Calculated properties

Q: What does DFT (PBEsol) give for a Fe(Co) center (site 1 of 2) in monoclinic Co2 Ir1 Ni1 Si4 (Pm) (substituted fraction x = 1/8)?
A: The ΔE_sub is 0.2 eV.